First-principles data

When tetragonal TiNb2WCo2 (space group I4mm) is calculated with optB88-vdW (remark: doubtful: it includes the strain energy of another functional's geometry), the energy of mixing from Ti3WCo2 and Nb3WCo2 in the P4/mmm structure is -4.949 meV/atom.